DFT results

According to r²SCAN+rVV10, a rhombohedral C3 O1 Ti4(112̄0) slab (space group R3̄m) (7.6 Å film) has a density of electronic states g(E) within roughly 0.2 eV on either side of the Fermi level of 0.346 states/eV per atom.
At the TASK level, an orthorhombic Ga2 La1 Pd1 Si1(100) slab (space group Imm2) (12.5 Å film) shows a density of electronic states g(E) within roughly 0.2 eV on either side of the Fermi level of 0.316 states/eV per atom.